Density: calculated and measured

CoSeO4·5H2O (P-1): calculated: r2SCAN+U 2.56 g/cm³; r2SCAN+rVV10 2.64 g/cm³; r2SCAN+U+rVV10 2.63 g/cm³ | measured: 2.51 g/cm³; 2.512 g/cm³ (triclinic)
vuorelainenite (MnV2O4): calculated: SCAN 4.84 g/cm³; r2SCAN 4.83 g/cm³; PBE 4.81 g/cm³ | measured: 4.74 g/cm³ (cubic spinel, X-ray density); 4.76 g/cm³ (cubic spinel, pycnometry); 4.7 g/cm³ (cubic spinel, pycnometry)
AgSbSe2 (R-3m): calculated: HSE06 6.74 g/cm³; PBEsol 7.059 g/cm³; r2SCAN 6.75 g/cm³ | measured: 6.6 g/cm³ (rhombohedral)
GeSb6Te10 (R-3m): calculated: r2SCAN+rVV10 6.34 g/cm³ | measured: 6.512 g/cm³ (trigonal, X-ray density)